First-principles data

* epsilon-O (space group C2/m), at 6 GPa: r2SCAN+D3(BJ) computed E_gap 0.81 eV
* Fe6Al5Ge (space group Cmmm): SOGGA net magnetic moment μ 0.26 Bohr magnetons per atom
* Hg2Pt2Ga (space group Immm): PET-MAD-S 1.6 (machine-learned potential) volume per atom 19.0 A^3/atom
* Hg2ZnSb2 (space group P3m1), biaxially strained by -0.5% in the (0001) plane: HSE06 electronic density of states near the Fermi level (within about 0.2 eV) 0.326 states/eV per atom
* Rb2ZrI3Br3 (space group R-3m): HSE06 computed E_gap 2.97 eV
* CuAg3Au3In3 (space group P3m1): PET-OMat-S (machine-learned potential) formation energy -0.07 eV per atom
* ordered Cd0.5Zn0.5Te (space group R3m), biaxially strained by -3% in the (0001) plane: r2SCAN strain energy 16.09 meV/atom, average in-plane stress (tensile positive) -2.716 GPa
* Mg4Ge3Se5Te2 (space group R3m), biaxially strained by -1% in the (0001) plane: PBEsol computed minimum direct band gap 0.916 eV